Calculated properties

Nb13Au3 in Amm2 was studied in r²SCAN, where its mean net atomic charge of Nb from Bader analysis equals 0.31 e and its mean net atomic charge of Au from Bader analysis equals -1.32 e.

Within r²SCAN, SrAg6Zn2 in P4/mmm is found to have an elastic shear modulus of 24.9 GPa, an elastic modulus of 67.0 GPa, a Poisson ratio of 0.35, a density of 8.23 g/cm³, a bulk modulus B of 71.3 GPa and a universal anisotropy index A^U of 1.4.